Within WC, the point defect V(Te)[0] (site 5 of 5) in Zn6SeTe5 (space group Cm) (36-atom cell, chemical potentials of the pure elements) (remark: doubtful: it includes the strain energy of another functional's geometry) is found to have a defect formation enthalpy ΔHf of 3.12 eV. Within HISS, the (010) surface plane of Ni2Cu13 (space group P-1) (10.7 Å thick) (remark: doubtful: it includes the strain energy of another functional's geometry) is found to have a surface energy γ of 1.63 J m⁻². The point defect V(W)[0] (site 1 of 3) in TaNbW6 (space group P4/mmm) (32-atom cell, chemical potentials of the pure elements) was studied in OFR2 (remark: doubtful: it includes the strain energy of another functional's geometry), where its defect formation enthalpy ΔHf equals 5.44 eV. Within PET-OMat-S (machine-learned potential), the (100) surface plane of Rh2Ge (space group Pnma) (5.4 Å thick) is found to have a surface energy γ of 1.60 J m⁻². An ultrathin sheet of SrI2 (space group R-3m) (2 ML) was studied in r²SCAN+D4, where its electron affinity equals 2.55 eV. Within mBEEF, the (101) surface plane of Y3ScAg2 (space group P4/mmm) (17.0 Å thick) (remark: doubtful: it includes the strain energy of another functional's geometry) is found to have a surface energy γ of 1.07 J m⁻². Within DFT (r2SCAN), the point defect Ga(In)[0] in In2Ga4AlSb7 (space group Imm2) (28-atom simulation cell) is found to have a mean radial shift ⟨Δr⟩ of the defect's first neighbours (negative if inward) of -0.134 Å and a largest displacement of a host atom of 0.154 Å. The (10-10) surface plane of TaReSi (space group P-62m) (17.8 Å thick) was studied in DFT (LDA) (remark: doubtful: it includes the strain energy of another functional's geometry), where its surface energy γ equals 2.92 J m⁻². A neutral S vacancy (site 3 of 5) in Hf5S5Se3Te2 (space group Cm) (30-atom cell, from the pure elements) was studied in optB88-vdW (remark: doubtful: it includes the strain energy of another functional's geometry), where its defect formation enthalpy ΔHf equals 4.60 eV. The point defect P(O) in Rb2CdSe2O6 (space group R-3m) (on 1 of 24 sublattice sites) was studied in DFT (PBEsol), where its net magnetic moment of the simulation cell (spin only) equals 1 μB and its largest atomic spin magnetic moment equals 0.405 μB. A slab model of the (101) surface of Ta4PtNi (thickness ≈ 8 Å) was studied in DFT (LDA), where its average DOS within approximately ±0.2 eV of the Fermi level equals 0.960 states/eV per atom. The (11-20) surface plane of ULa2O6 (space group P-3m1) (5.9 Å thick) was studied in DFT (r2SCAN), where its ionization potential equals 5.61 eV. Within PET-OMat-S (machine-learned potential), the (010) surface plane of CoPt6Ni5 (space group Cmmm) (5.7 Å thick) is found to have a surface energy γ of 2.13 J m⁻². Within DFT (PBEsol), the point defect V(Al)[0] (site 4 of 6) in In2Al6As3Sb5 (space group R3m) (48-atom simulation cell) is found to have a mean radial shift ⟨Δr⟩ of the defect's first neighbours (negative if inward) of -0.196 Å and a largest displacement of a host atom of 0.768 Å. Al substituting for Co in B2 CoGa (space group Pm-3m) (1 in 16) was studied in rev-vdW-DF2, where its average DOS within approximately ±0.4 eV of the Fermi level equals 0.574 states/eV per atom, its spin polarization near EF equals 10.33 %, its net magnetic moment of the simulation cell (spin only) equals 3.977 μB and its largest atomic spin magnetic moment equals 0.388 μB. Within PET-OMAD-S (machine-learned potential), a neutral Ge vacancy (site 3 of 3) in Sn2Ge3SeTe4 (space group Cm) (30-atom cell, from the pure elements) (remark: doubtful: it includes the strain energy of another functional's geometry) is found to have a defect formation enthalpy ΔHf of 0.36 eV. Within optB86b-vdW, an ultrathin sheet of Hf3Se2 (space group I4/mmm) (2 ML) (remark: doubtful) is found to have an E_vac − EF of 4.05 eV. The (100) surface of Mg4Y3Cu2 (space group C2/m) (7.7 Å film) was studied in DFT (r2SCAN) (remark: doubtful), where its average DOS within approximately ±0.2 eV of the Fermi level equals 0.825 states/eV per atom. The point defect B(i)[0] in Zr3TiMoC5 (space group Cm) (30-atom cell, chemical potentials of the pure elements) was studied in DFT (PBEsol), where its defect formation enthalpy ΔHf equals 0.84 eV. The point defect Ge(Sn)[0] (next to 1 Ge and 3 Sn) in Sn3Ge7Si2 (space group P3m1) (36-atom simulation cell) was studied in DFT (r2SCAN), where its mean radial shift ⟨Δr⟩ of the defect's first neighbours (negative if inward) equals -0.144 Å and its largest displacement of a host atom equals 0.166 Å. Within HISS, the (010) surface of LaSb2 (space group P21/c) (7.3 Å film) is found to have a computed bandgap of 0.00 eV. Measurements on bulk LaSb2 (Cmce) find a band gap of 0 eV (a metal, no gap). Within r²SCAN+SOC, the point defect Ir(Sc)[0] (next to 4 Ir, 4 Pd and 6 Sc) in Sc4IrPd3 (space group P4/mmm) (32-atom cell, chemical potentials of the pure elements) (remark: doubtful: it includes the strain energy of another functional's geometry) is found to have a defect formation enthalpy ΔHf of 2.43 eV. Zn substituting for Au (site 6 of 7) in Au13Cu2 (space group P-1) (1 in 26) was studied in DFT (PBEsol), where its average DOS within approximately ±0.4 eV of the Fermi level equals 0.291 states/eV per atom. The (10-10) surface plane of Sc2RhGa3 (space group P63/mmc) (4.5 Å thick) was studied in hybrid DFT (HSE06), where its computed bandgap equals 0.00 eV.